Computed values

Task: estimate the PBE+D3(BJ) result for TaBiS₄ (P-6m2, hexagonal).
Answer: heat of formation -0.47 eV/atom

Task: estimate the PBEsol result for 2H-SiC (P6₃mc, hexagonal) (remark: doubtful: it includes the strain energy of another functional's geometry).
Answer: heat of formation -0.27 eV/atom
As measured, SiC (β, cubic, F-43m) has a formation enthalpy of -65.3 kJ/mol (298 K).

Task: estimate the PET-OMAD-S (machine-learned potential) result for PbHCl (P6₃/mmc, hexagonal).
Answer: heat of formation -0.42 eV/atom

Q: What does revPBE+D3(BJ) give for SiO₂ (C2/c, monoclinic) (remark: doubtful: it includes the strain energy of another functional's geometry)?
A: The heat of formation is -2.67 eV/atom.
In experiments on SiO2 (cristobalite), the formation enthalpy is -909.5 kJ/mol, or -3.142 eV/atom (298 K).

Q: What does PBEsol give for BiKO₂ (R-3m, rhombohedral) (remark: doubtful: it includes the strain energy of another functional's geometry)?
A: The heat of formation is -1.32 eV/atom.

Task: estimate the PBE result for BiCd₂ (P6/mmm, hexagonal).
Answer: heat of formation 0.12 eV/atom

Task: estimate the MACE-MPA-0 (machine-learned potential) result for HgZn₇S₈ (P3m1, trigonal).
Answer: heat of formation -0.72 eV/atom

Q: What does LDA give for Sc₂GeSiO₇ (Cm, monoclinic) (remark: doubtful: it includes the strain energy of another functional's geometry)?
A: The heat of formation is -3.17 eV/atom.

Task: estimate the PBEsol result for ZnSnO₂ (P3m1, trigonal).
Answer: heat of formation -1.17 eV/atom

Q: What does PET-MAD-S 1.6 (machine-learned potential) give for InAl₂YN₄ (P2/m, monoclinic)?
A: The heat of formation is -1.06 eV/atom.

Task: estimate the LDA result for CoNb (P-6m2, hexagonal).
Answer: heat of formation 0.16 eV/atom

Task: estimate the r²SCAN result for HfW2MoO8 (P2/m).
Answer: heat of formation -2.35 eV/atom

Task: estimate the PBEsol result for In₃Au (P4/mmm, tetragonal) (remark: doubtful: it includes the strain energy of another functional's geometry).
Answer: heat of formation -0.06 eV/atom

Q: What does PBEsol give for InY₃N₄ (R-3m, rhombohedral) (remark: doubtful: it includes the strain energy of another functional's geometry)?
A: The heat of formation is -1.38 eV/atom.

Q: What does r²SCAN give for SnHfSr₂O₆ (Fm-3m, cubic)?
A: The heat of formation is -3.05 eV/atom.

Task: estimate the PET-OMat-S (machine-learned potential) result for an atomically thin sheet of MgGeSe₂.
Answer: heat of formation -0.49 eV/atom

Q: What does PBE give for HfZr3O8 (Pmmm) (remark: doubtful: it includes the strain energy of another functional's geometry)?
A: The heat of formation is -3.41 eV/atom.

Task: estimate the SCAN result for Sn₅OS₄ (I4/mmm, tetragonal) (remark: doubtful: it includes the strain energy of another functional's geometry).
Answer: heat of formation -0.40 eV/atom

Q: What does PET-OMat-S (machine-learned potential) give for Ba2FeMoSe6 (I4/m)?
A: The heat of formation is -0.86 eV/atom.

Q: What does LAK give for cubic perovskite RbMnF3 (Pm-3m)?
A: The heat of formation is -3.20 eV/atom.

Q: What does PBE give for PbAu₄GeP₄ (Amm2, orthorhombic)?
A: The heat of formation is -0.09 eV/atom.

Q: What does PBEsol give for YAl2Si2 (P-3m1)?
A: The heat of formation is -0.41 eV/atom.

Q: What does LDA give for Al₃As₂Sb (P3m1, trigonal)?
A: The heat of formation is -0.36 eV/atom.

Task: estimate the PBE result for Ir4SiGe3 (R3) (remark: doubtful: it includes the strain energy of another functional's geometry).
Answer: heat of formation -0.22 eV/atom